DFT results

r²SCAN+rVV10 run on Cu8Si (Cmcm) finished: K0 = 173 GPa